Simulation summary

Ti₄Pb₂CaBaO₁₂ [#38] / SCAN (remark: doubtful: it relaxed to a cell whose proportions differ from the given one's by over 8%) / ΔHf -3.04 eV per atom
Bi4S4I3Cl [Pm] / r2SCAN+D3(BJ) / ΔHf -0.69 eV per atom
lithium copper sulfide (LiCuS) [#131] / PET-OMat-S (machine-learned potential) / ΔHf -0.72 eV per atom
indium gallium selenide (In₅GaSe₆) [#8], isolated sheet, layer number N = 1 / PET-MAD-S 1.6+D3(BJ) (machine-learned potential) / ΔHf -0.60 eV per atom
Ga₃P₂As [#119] / MS2 (remark: doubtful: it includes the strain energy of another functional's geometry) / ΔHf -0.38 eV per atom
Fe₃Co₂Ni₃ intermetallic [#115] / DFT-PBEsol / ΔHf -0.03 eV per atom
antifluorite SnMg₂ / DFT-PBE / ΔHf -0.19 eV per atom; vs measured: formation enthalpy -18.3 kcal/mol (298 K)
Al₄AsP₃O₁₆ [#82] / DFT (LDA) (remark: doubtful: it includes the strain energy of another functional's geometry) / ΔHf -2.65 eV per atom
TiCuAl₄ intermetallic [#139] / PET-OMAD-S (machine-learned potential) / ΔHf 0.00 eV per atom
W₂TeSSe₂ [#6] / rev-vdW-DF2 / ΔHf -0.50 eV per atom
Se₅S [#5] / rSCAN (remark: doubtful: it includes the strain energy of another functional's geometry) / ΔHf 0.05 eV per atom
NaTh₃ intermetallic [#221] / r2SCAN+SOC / ΔHf 0.41 eV per atom
FePSe₃ [#148] / DFT (LDA) (remark: doubtful: it includes the strain energy of another functional's geometry) / ΔHf -0.21 eV per atom
Sn₃Si₂Ge₃ [#8] / DFT-r2SCAN / ΔHf 0.16 eV per atom
Al₄SbPAs₂ [#6] / DFT-PBE / ΔHf -0.40 eV per atom
Cs₄HFI₂ [#65] / SCAN (remark: doubtful: it includes the strain energy of another functional's geometry) / ΔHf -1.65 eV per atom
Ge₂Sc₂Te₅ [#8] / DFT-r2SCAN (remark: doubtful: it includes the strain energy of another functional's geometry) / ΔHf -0.77 eV per atom
gallium aluminum indium oxide (Ga₂AlInO₆) [#146] / MACE-MPA-0 (machine-learned potential) / ΔHf -2.19 eV per atom
Sn3Si5 [R3] / optB86b-vdW (remark: doubtful: it includes the strain energy of another functional's geometry) / ΔHf 0.27 eV per atom
AlB3N4 [P-43m] / rev-vdW-DF2 / ΔHf -1.15 eV per atom
Hf₄TeSe₆S [#156] / DFT-PBE (remark: doubtful: it includes the strain energy of another functional's geometry) / ΔHf -1.29 eV per atom
WMoSi4 [C2/m] / DFT-PBEsol / ΔHf -0.52 eV per atom
Zn₂HgCdSe₃S [#6] / DFT (LDA) / ΔHf -0.52 eV per atom
In₂CTe [#160] / PET-OMat-S (machine-learned potential) / ΔHf 0.47 eV per atom